Calculated properties

Cd3Zn3SeTe5 (P3m1), neutral Te-on-Zn antisite (next to 1 Se and 3 Te), 36-atom cell, from the pure elements
functional: PET-OMat-S+D3(BJ) (machine-learned potential)
ΔE<sub>f</sub>: 2.3 eV

LaRhGa<sub>5</sub> (No. 123), neutral La self-interstitial (La<sub>i</sub>), supercell size: 28 atoms, reference: pure elements
functional: GGA-PBEsol
ΔE<sub>f</sub>: -1.7 eV

TiRuO<sub>3</sub> (No. 148), neutral Ru vacancy (VRu), supercell size: 40 atoms, reference: pure elements
functional: HSE
remark: doubtful: it includes the strain energy of another functional's geometry
ΔE<sub>f</sub>: -0.1 eV

Rh5NiS8 (I-4m2), neutral S vacancy (next to 4 Rh), 28-atom cell, from the pure elements
functional: MACE-MPA-0 (machine-learned potential)
ΔE<sub>f</sub>: 1.7 eV